First-principles data

## Ca2IrAgC in P4/mmm
HSEsol results
calculated bandgap energy: 0.00 eV

## tetragonal HgCu2LaSi in No. 107
r2SCAN results
D(E) averaged from about 0.2 eV below to about 0.2 eV above EF: 0.454 states/eV per atom

## tetragonal PdPtFeV in No. 119
PET-OMat-S (machine-learned potential) results
V/N: 14.0 A^3/atom

## tetragonal Al4Co3Ir in No. 123
PET-OMat-S (machine-learned potential) results
V/N: 12.2 A^3/atom

## hexagonal Ba2Li2PAs in No. 187
CAM-B3LYP results
calculated Eg^dir: 4.222 eV

## Zr3AgZn2 in P4/mmm, -0.8% biaxial strain in the (001) plane
r2SCAN results
lowest zone-center optical phonon frequency (negative if imaginary): 79.01 cm⁻¹

## AlB2-type TiB2 in No. 191
PBEsol results
basal-plane resistivity due to electron-phonon scattering at 300 K: 5.953 μΩ-cm
phonon-limited electrical resistivity ρc at 300 K: 7.496 μΩ-cm
electron-phonon coupling constant λ: 0.116
electronic mean free path at T = 300 K: 40.65 nm
expt.: resistivity 6.7 μΩ cm (single crystal, 298 K, 16.5 and 90 deg from growth axis), resistivity 6.5 μΩ cm (single crystal, along c, 293 K)

## tetragonal NiRh2ScB in No. 123, (110) plane strained biaxially by +3%
PBEsol results
lowest zone-center optical phonon frequency (negative if imaginary): 88.89 cm⁻¹

## Au2Cu2SnIn in I4mm
MACE-MPA-0 (machine-learned potential) results
remark: without LO-TO splitting
ω_max(Γ): 161 cm⁻¹

## monoclinic MgAg2GeSe2Te2 in No. 5
TASK results
electron band mass: 0.19 m_e

## tetragonal Rh4Zr4Zn3Mg in No. 107, -2.4% uniaxial deformation along [001]
r2SCAN results
D(E) averaged from about 0.4 eV below to about 0.4 eV above EF: 0.585 states/eV per atom
strain energy Es: 4.175 meV per atom
tension-positive uniaxial stress: -3.485 GPa

## monoclinic KAsF4 in No. 5, (001) plane strained biaxially by +0.75%
PBEsol results
calculated Eg^dir: 4.825 eV

## CsNa4Cl5 in Immm
PET-OMat-S (machine-learned potential) results
remark: without LO-TO splitting
ω_max(Γ): 217 cm⁻¹

## LaZrCu2Sb2 in P-3m1
r²SCAN+SOC results
E_form: -0.68 eV per atom

## tetragonal ZnTi2Ge in No. 139
HSE06 results
calculated bandgap energy: 0.00 eV

## orthorhombic Cr3VB2 in No. 42
WC results
calculated bandgap energy: 0.00 eV